chlorine at the Σ13 (431)[-111] symmetric tilt boundary of body-centered cubic Mo, areal solute density 1/1.01 nm⁻²
functional: RPBE
remark: the same calculation in r2SCAN missed its lab check
lowest segregation energy, referenced to a substitutional site in bulk Mo (negative values favour segregation): -1.40 eV